ordered Sn0.2Ge0.8 (R3m, rhombohedral)
functional: HISS
calculated E_gap: 0.00 eV